Compound	System	Functional	Remark	Result
rutile (titanium dioxide)	Pd-on-Ti substitution (Pd$_{\mathrm{Ti}}$), charge +1, spin 1/2, about C1 symmetry, nucleus: Ti with 6 O at 1.89 to 2.04 Å, 4.57 Å from the atom with the most spin	DD-PBE0 on HSE06 geometries	hardly checked against measurements for such a metal; a lower, rearranged state exists	A$_{iso}$(⁴⁷Ti) -0.37 MHz; A$_{dip}$(⁴⁷Ti) (A∥ = A$_{iso}$ + 2A_dip) -0.14 MHz
4H-silicon carbide	Ti-on-Si substitution neighboring a S-on-C substitution (Ti$_{\mathrm{Si}}$–S$_{\mathrm{C}}$), 4H polytype, charge +1, spin 1/2, on the quasi-cubic site of C and the quasi-cubic site of Si, about Cs symmetry, nucleus: Ti with 4 C at 1.97 to 2.40 Å, 1 S at 2.39 Å and 1 Si at 2.64 Å, part of the defect and with the most spin	r2SCAN on HSE06 geometries	transition-metal guests' couplings missed their lab check; not fully relaxed; much of the isotropic part may be the PAW potential's error; the orbital term is left out, and may be large; in a test radical the isotropic part was over 25% off the all-electron value	A$_{iso}$(⁴⁷Ti) 20.1 MHz